Pd8AlGe2 (space group C2/m) was studied in r2SCAN meta-GGA, where its Pd–Ge nearest-neighbor distance equals 2.44 Å and its Pd–Al nearest-neighbor distance equals 2.54 Å.
cubic potassium calcium zinc fluoride K₄CaZn₃F₁₂ (space group Im3̄m, cubic) was studied in r2SCAN meta-GGA, where its Zn–F nearest-neighbor distance equals 1.96 Å, its Ca–F nearest-neighbor distance equals 2.18 Å and its K–F nearest-neighbor distance equals 2.93 Å.
Within r2SCAN+U, orthorhombic barium manganese platinum oxide Ba₄Mn₂PtO₁₀ (space group Cmce, orthorhombic) is found to have a Mn–O nearest-neighbor distance of 1.80 Å, a Pt–O nearest-neighbor distance of 2.01 Å and a Ba–O nearest-neighbor distance of 2.64 Å.
Within r2SCAN meta-GGA, orthorhombic Ti₃Al₅ intermetallic (space group Cmmm, orthorhombic) is found to have a Ti–Al nearest-neighbor distance of 2.74 Å and a closest Al–Al contact distance of 2.78 Å.
orthorhombic CrF₂K₅O₄ (space group Amm2, orthorhombic) was studied in r2SCAN+U, where its Cr–O nearest-neighbor distance equals 1.71 Å, its K–F nearest-neighbor distance equals 2.59 Å and its K–O nearest-neighbor distance equals 2.59 Å.
Ni5SiB (space group P4/mmm) was studied in r2SCAN meta-GGA, where its Ni–B nearest-neighbor distance equals 2.09 Å and its Ni–Si nearest-neighbor distance equals 2.43 Å.
monoclinic barium iron tin oxide Ba₃Fe₁₀SnO₂₀ (space group C2/m, monoclinic) was studied in r2SCAN+U, where its Fe–O nearest-neighbor distance equals 1.84 Å, its Sn–O nearest-neighbor distance equals 2.02 Å and its Ba–O nearest-neighbor distance equals 2.59 Å.
Within r2SCAN meta-GGA, cubic LiTCB (space group P4̄3m, cubic) is found to have a C–N nearest-neighbor distance of 1.15 Å, a B–C nearest-neighbor distance of 1.58 Å and a Li–N nearest-neighbor distance of 2.02 Å.
monoclinic sodium zinc rhodium oxide Na₃Zn₂RhO₆ (space group C2/m, monoclinic) was studied in r2SCAN meta-GGA, where its Rh–O nearest-neighbor distance equals 1.98 Å, its Zn–O nearest-neighbor distance equals 2.11 Å and its Na–O nearest-neighbor distance equals 2.32 Å.
trigonal CdS₁₄Si₂Y₆ (space group P3, trigonal) was studied in r2SCAN meta-GGA, where its Si–S nearest-neighbor distance equals 2.09 Å, its Cd–S nearest-neighbor distance equals 2.63 Å and its Y–S nearest-neighbor distance equals 2.78 Å.
WCoNi2 (space group I-4m2) was studied in r2SCAN meta-GGA, where its Co–Ni nearest-neighbor distance equals 2.54 Å, its W–Co nearest-neighbor distance equals 2.54 Å and its W–Ni nearest-neighbor distance equals 2.54 Å.
cubic thallium protactinium neptunium oxide Tl₄Pa₃NpO₁₂ (space group Im3̄m, cubic) was studied in r2SCAN meta-GGA, where its Np–O nearest-neighbor distance equals 2.16 Å, its Pa–O nearest-neighbor distance equals 2.18 Å and its Tl–O nearest-neighbor distance equals 3.08 Å.
trigonal rubidium gallium uranium chloride RbGaUCl₆ (space group P3̄1c, trigonal) was studied in r2SCAN+U, where its U–Cl nearest-neighbor distance equals 2.64 Å, its Ga–Cl nearest-neighbor distance equals 2.99 Å and its Rb–Cl nearest-neighbor distance equals 3.32 Å.
cubic ScCuZn₂ intermetallic (space group Fm3̄m, cubic) was studied in r2SCAN meta-GGA, where its Cu–Zn nearest-neighbor distance equals 2.68 Å and its Sc–Zn nearest-neighbor distance equals 2.68 Å.
tetragonal hafnium cobalt arsenide HfCo₄As₂ (space group P4₂/mnm, tetragonal) was studied in r2SCAN meta-GGA, where its Co–As nearest-neighbor distance equals 2.33 Å and its Hf–As nearest-neighbor distance equals 2.83 Å.
Within r2SCAN meta-GGA, monoclinic rubidium neodymium tetraphosphate (space group P2₁/c, monoclinic) is found to have a P–O nearest-neighbor distance of 1.48 Å, a Nd–O nearest-neighbor distance of 2.38 Å and a Rb–O nearest-neighbor distance of 2.90 Å.
tetragonal RhAgZn₂ intermetallic (space group P4/mmm, tetragonal) was studied in r2SCAN meta-GGA, where its Rh–Zn nearest-neighbor distance equals 2.57 Å and its Ag–Zn nearest-neighbor distance equals 2.75 Å.
triclinic B₉Cs₄S₉ (space group P1̄, triclinic) was studied in r2SCAN meta-GGA, where its closest B–B contact distance equals 1.76 Å, its B–S nearest-neighbor distance equals 1.76 Å and its Cs–S nearest-neighbor distance equals 3.47 Å.
monoclinic nickel iridium telluride Ni₅IrTe₁₂ (space group C2/m, monoclinic) was studied in r2SCAN+rVV10, where its Ni–Te nearest-neighbor distance equals 2.55 Å and its Ir–Te nearest-neighbor distance equals 2.64 Å.
orthorhombic CaMg₆In₆ intermetallic (space group Immm, orthorhombic) was studied in r2SCAN meta-GGA, where its closest In–In contact distance equals 2.95 Å, its Mg–In nearest-neighbor distance equals 2.99 Å and its Ca–In nearest-neighbor distance equals 3.40 Å.
NaLiB4O7 (space group Fdd2) was studied in r2SCAN meta-GGA, where its B–O nearest-neighbor distance equals 1.35 Å, its Li–O nearest-neighbor distance equals 1.93 Å and its Na–O nearest-neighbor distance equals 2.30 Å.
orthorhombic NiSTe (space group Pmn2₁, orthorhombic) was studied in r2SCAN meta-GGA, where its Ni–S nearest-neighbor distance equals 2.45 Å and its Te–S nearest-neighbor distance equals 2.47 Å.
Within r2SCAN+rVV10, triclinic C₆H₆Cl₂HgN₂O (space group P1̄, triclinic) is found to have an O–H nearest-neighbor distance of 0.98 Å, a C–H nearest-neighbor distance of 1.08 Å, a C–N nearest-neighbor distance of 1.28 Å, a H–Cl nearest-neighbor distance of 2.22 Å, a Hg–N nearest-neighbor distance of 2.37 Å and a Hg–Cl nearest-neighbor distance of 2.45 Å.
tetragonal radium copper oxide RaCu₂O₂ (space group I4₁/amd, tetragonal) was studied in r2SCAN meta-GGA, where its Cu–O nearest-neighbor distance equals 1.82 Å and its Ra–O nearest-neighbor distance equals 2.73 Å.